First-principles data

Interstitial B in cubic Y2O3 (Ia-3) (with the pure elements as reservoirs) was studied in HSE (remark: a lower state may be missing; not checked against measurements), where its formation energy with Fermi level at valence band top (charge -2) equals 13.66 eV and its formation energy with Fermi level at valence band top (charge -3) equals 19.17 eV.
Within r2SCAN+rVV10 with HSE06 band edges, interstitial Ag in Mg3CdTe4 (P-43m) (an ordered alloy, in the growth that favours it most, with chemical potentials relative to the elements of 0 eV for Ag) (remark: a lower state may be missing; the guest may have taken a host atom's site; not checked against measurements) is found to have a formation energy with Fermi level at valence band top (charge -1) of 4.34 eV.